- bare (-111) surface of monoclinic ZrO2, surface O atom (bonded to 2 Zr, and to Si of the adsorbate; 0.1 Å above the adsorbate-free surface's top heavy atom) beside reacted SiMeCl3 (split into CH3Cl2Si (on O and Zr) and Cl (on Zr)), coverage 0.75 × 10¹⁴ cm⁻²: HSE06 ΔSCF on r²SCAN+rVV10 geometries (remark: its lab check passed, but had no case like this; other products may be lower) O 1s binding energy (referenced to the vacuum level of the adsorbate-free surface, calibrated to one measured line) 536.59 eV, XPS chemical shift of O 1s from the substrate component 1.41 eV
- OH-terminated m-HfO2(001) (7.6 bridging OH nm⁻²), surface O atom (bonded to H and 2 Hf; accepting an H bond from O, donating an H bond to O; 0.2 Å below the adsorbate-free surface's top heavy atom) beside reacted hexafluoroacetylacetone (enol) (split into C5HF6O2 (on Hf) and H (on O)), coverage 0.95 × 10¹⁴ cm⁻²: r²SCAN ΔSCF on r²SCAN+rVV10 geometries (remark: its lab check passed, but had no case like this; other products may be lower) O 1s binding energy (referenced to the vacuum level of the adsorbate-free surface, calibrated to one measured line) 536.53 eV, XPS chemical shift of O 1s from the substrate component 1.22 eV, initial-state part of BE(O 1s) − BE(substrate O 1s) 0.43 eV, ΔBE_final(O 1s) vs. substrate peak 0.79 eV
- (0001)-oriented wurtzite-phase ZnO, surface-hydroxylated to 5.6 bridging OH groups/nm², O atom (in CH3O; bonded to C, and to 3 Zn of the surface) of the adsorbed product of the step OH* + MeOH → OMe* + H2O, coverage 0.92 × 10¹⁴ cm⁻²: r²SCAN ΔSCF on r²SCAN+rVV10 geometries (remark: the slab has an unscreened polarization field; the slab's own field lowers the top's lines by roughly 0.2 eV against the substrate's; the product may have lower forms) O 1s binding energy (referenced to the vacuum level of the adsorbate-free surface, calibrated to one measured line) 534.33 eV, XPS chemical shift of O 1s from the substrate component 1.06 eV, initial-state part of BE(O 1s) − BE(substrate O 1s) 0.30 eV
- amorphous InGaZnO4 with 6.9 OH groups/nm², O atom (in C8H20N2OTa; bonded to H and Ta, and to Ga of the surface) of the adsorbed product of the step O-Ta(NtBu)(NEt2)2* + H2O → O-Ta(NtBu)(NEt2)(OH)* + HNEt2 (earlier: Ta(NtBu)(NEt2)3 binds at O-H and loses NEt2 as HNEt2), coverage 0.86 × 10¹⁴ cm⁻²: PBEsol ΔSCF on r²SCAN+rVV10 geometries (remark: its lab check passed, but had no case like this; one small patch, and a learned potential made the glass; the surface is metastable, as it has a lower form; the product may have lower forms) O 1s binding energy (referenced to the vacuum level of the adsorbate-free surface, calibrated to one measured line) 536.85 eV, XPS chemical shift of O 1s from the substrate component 2.21 eV
- hydroxylated hexagonal La2O3(0001) (10.0 OH/nm²), surface O atom (bonded to H and 3 La; donating an H bond to O; 0.1 Å below the adsorbate-free surface's top heavy atom) beside the adsorbed product of the step O-H* + O-Hf(C5H5)(NMe2)2* → (O)2Hf(C5H5)(NMe2)* + HNMe2 (earlier: HfCp(NMe2)3 binds at O-H and loses NMe2 as HNMe2), coverage 0.83 × 10¹⁴ cm⁻²: PBEsol ΔSCF on r²SCAN+rVV10 geometries (remark: its lab check passed, but had no case like this; one of several forms of this termination; the surface is metastable, as it has a lower form; the product may have lower forms; a little less sure, as it converged slowly) O 1s binding energy (referenced to the vacuum level of the adsorbate-free surface, calibrated to one measured line) 533.99 eV
- amorphous Si2N2O with 1.7 NH2, 3.4 OH and 3.4 NH per nm², O atom (bonded to N of the surface) of reacted O2 (split into O (on N) and O (on Si)), coverage 0.85 per nm²: r²SCAN ΔSCF on r²SCAN+rVV10 geometries (remark: its lab check passed, but had no case like this; one small patch, and a learned potential made the glass; the surface is metastable, as it has a lower form; other products may be lower; less sure, as electrons probably drifted into a level that the hole pulls down) O 1s binding energy (referenced to the vacuum level of the adsorbate-free surface, calibrated to one measured line) 537.97 eV, XPS chemical shift of O 1s from the substrate component 1.61 eV, ΔBE_final(O 1s) vs. substrate peak -1.04 eV
- hydroxylated β-Ga2O3(010), with 5.8 terminal OH and 5.8 bridging OH per nm², surface O atom (bonded to 2 H and Ga; donating an H bond to O; 0.1 Å below the adsorbate-free surface's top heavy atom) beside reacted acetylacetone (enol) (split into C5H7O2 (on Ga) and H (on O)), coverage 0.73 per nm²: PBEsol ΔSCF on r²SCAN+rVV10 geometries (remark: its lab check passed, but had no case like this; other products may be lower) O 1s binding energy (referenced to the vacuum level of the adsorbate-free surface, calibrated to one measured line) 538.58 eV, XPS chemical shift of O 1s from the substrate component 2.80 eV
- W(001)/orthorhombic Hf0.5Zr0.5O2/W(001) stack, O atom (bonded to 2 Hf at 2.12 to 2.26 Å and 2 Zr at 2.17 to 2.23 Å; 3.6 Å from the defect's centre; 4.1 Å into the orthorhombic Hf0.5Zr0.5O2 from the electrode's outer plane that the polarization points towards) at interstitial H (1.4 Å outside the electrode's outer plane that the polarization points towards) in a stack: r²SCAN ΔSCF (remark: atoms' shifts narrowly missed their lab check; one small model of the interface; the oxide's binding energies are probably too high) O 1s core-electron binding energy (CEBE) from the Fermi level, with one-line calibration to experiment 531.32 eV
- bare θ-TaN(0001), ending in Ta, O atom (bonded to 3 Ta of the surface) of reacted HCOOH (split into CH2O (on Ta) and O (on Ta)), coverage 1.12 per nm²: PBEsol ΔSCF on r²SCAN+rVV10 geometries (remark: its lab check passed, but had no case like this; the surface is metastable, as it has a lower form; other products may be lower) EB(O 1s) (EF = 0, calibrated to one experimental line) 530.71 eV
- α-cristobalite SiO2(101) with 4.9 Q³ silanols/nm², surface O atom (bonded to H and Si, and to Ga of the adsorbate; donating an H bond to O; 0.1 Å below the adsorbate-free surface's top heavy atom) beside intact adsorbed GaBr3, coverage 0.61 × 10¹⁴ cm⁻²: r²SCAN ΔSCF on r²SCAN+rVV10 geometries (remark: its lab check passed, but had no case like this) O 1s binding energy (referenced to the vacuum level of the adsorbate-free surface, calibrated to one measured line) 539.49 eV, XPS chemical shift of O 1s from the substrate component 1.52 eV, initial-state part of BE(O 1s) − BE(substrate O 1s) 1.58 eV, ΔBE_final(O 1s) vs. substrate peak -0.06 eV
- Cl-terminated Si(100)-(2×1) (one Cl per dimer atom), O atom (in C4H12O4Ti; bonded to C and Ti, and to Si of the surface) of reacted Ti(OMe)4 (turned into C4H12ClO4Ti (with Cl from the slab, on Si)), coverage 0.85 × 10¹⁴ cm⁻²: PBEsol ΔSCF on r²SCAN+rVV10 geometries (remark: its lab check passed, but had no case like this; other products may be lower) O 1s binding energy (referenced to the vacuum level of the adsorbate-free surface, calibrated to one measured line) 537.79 eV
- adsorbate-free Co(0001), O atom (in C4O4W; bonded to C; one of 3 alike) of the adsorbed product of the step W(CO)5* → W(CO)4* + CO* (earlier: W(CO)6 dissociates at its bond to CO), coverage 1.19 × 10¹⁴ cm⁻²: RPBE ΔSCF on r²SCAN+rVV10 geometries (remark: its lab check passed, but had no case like this; the product may have lower forms; a charge-transfer final state, so the main line may lie higher) EB(O 1s) (EF = 0, calibrated to one experimental line) 531.91 eV